According to rev-vdW-DF2, the reaction Si2Cl6* → SiCl2SiCl3* + Cl* on Si-terminated PtSi(011) (axes b < a < c) precovered with 3.8 PF3 per nm² (simulation cell of 1.58 nm² in the surface plane) (remark: the layer has a lower arrangement that the search missed; the surface itself rearranges; DFT didn't follow the whole path) has a Si-Cl separation at the saddle point for the dissociating bond of 2.68 angstrom, a transition-state imaginary-mode wavenumber with immobile slab atoms, sign dropped of 41 cm^-1, a net atomic Bader charges summed over the adsorbate in the transition state of -0.49 e and a ZPE correction to E<sub>a</sub>,fwd of -0.01 eV.
According to rev-vdW-DF2, the decomposition of adsorbed Si<sub>2</sub>Cl<sub>6</sub> to adsorbed SiCl<sub>2</sub>SiCl<sub>3</sub> and adsorbed Cl on silicon-terminated C54 TiSi<sub>2</sub>(111) with 8.8 preadsorbed bromine atoms per square nanometer (simulation cell of 1.36 nm² in the surface plane) (remark: the layer has a lower arrangement that the search missed; the barrier may be too high, as the path starts above the reactants' lowest state; the surface itself rearranges; counts from the reactant's rearranged layer; the top may be too high, as its layer is in a higher form than the reactant's; the search may have missed a lower arrangement of the layer; may include a further rebuilding of the surface; the layer is metastable; the barrier may be too low, as DFT didn't follow the whole path) has a Si-Cl separation at the saddle point for the dissociating bond of 3.10 angstrom, a transition-state imaginary-mode wavenumber with immobile slab atoms, sign dropped of 27 cm^-1, a net atomic Bader charges summed over the adsorbate in the transition state of -0.69 e and a ZPE correction to E<sub>a</sub>,fwd of -0.03 eV.
According to rev-vdW-DF2, Cl transfer to the surface (SiCl<sub>3</sub>OH* → SiCl<sub>2</sub>OH* + Cl*) on the Si-terminated Mo<sub>3</sub>Si(110) slab with a preadsorbed O layer of 11.8 atoms nm⁻² (simulation cell of 1.35 nm² in the surface plane) (remark: the layer has a lower arrangement that the search missed; the surface itself rearranges) has a Si-Cl separation at the saddle point for the dissociating bond of 2.57 angstrom, a transition-state imaginary-mode wavenumber with immobile slab atoms, sign dropped of 89 cm^-1, a net atomic Bader charges summed over the adsorbate in the transition state of -0.21 e and a ZPE correction to E<sub>a</sub>,fwd of -0.03 eV.
At the rev-vdW-DF2 level, Si<sub>2</sub>Cl<sub>6</sub>(ads) → SiCl<sub>2</sub>SiCl<sub>3</sub>(ads) + Cl(ads) on Si-terminated tetragonal MoSi<sub>2</sub>(112), N(CH<sub>3</sub>)<sub>2</sub>-precovered at 3.2 nm⁻² (simulation cell of 1.24 nm² in the surface plane) (remark: the barrier may be too low, as DFT didn't follow the whole path) shows a Si-Cl separation at the saddle point for the dissociating bond of 2.69 angstrom, a transition-state imaginary-mode wavenumber with immobile slab atoms, sign dropped of 63 cm^-1, a net atomic Bader charges summed over the adsorbate in the transition state of -0.79 e and a ZPE correction to E<sub>a</sub>,fwd of -0.05 eV.
At the rev-vdW-DF2 level, the surface step SiCl<sub>3</sub>OC(CH<sub>3</sub>)(CHC(CH<sub>3</sub>)(O))* → Cl* + SiCl<sub>2</sub>OC(CH<sub>3</sub>)(CHC(CH<sub>3</sub>)(O))* on Ni/Si-terminated NiSi (010) (cell setting b < a < c) shows a Si-Cl separation at the saddle point for the dissociating bond of 2.15 angstrom, a transition-state imaginary-mode wavenumber with immobile slab atoms, sign dropped of 124 cm^-1, a net atomic Bader charges summed over the adsorbate in the transition state of -1.57 e and a ZPE correction to E<sub>a</sub>,fwd of -0.01 eV.